DFT results

Compound  Symmetry  Case  Theory  Result
HfZr11Al12  Imm2, #44  -  HSE06  electronic DOS in a window of about ±0.4 eV centered on the Fermi energy 0.525 states/eV per atom
Ti2MoFe  P4/mmm, #123  (110) surface, 6.4 Å slab  EAM (force field)  surface energy 1.76 J m⁻²